First-principles data

Q: What does DFT (r2SCAN) give for Sc2TiAlN [P4/mmm]?
A: The absorption cross section per unit volume of a small sphere in water from 400 to 700 nm is 12 μm²/μm³ and the absorption cross section per unit volume of a small sphere in water from 700 to 1350 nm is 4.6 μm²/μm³.